MgYAgCu intermetallic (#216), neutral Mg vacancy (V_Mg), pure-element reservoirs, 32-atom supercell / r²SCAN (remark: doubtful) / defect formation enthalpy ΔHf 1.9 eV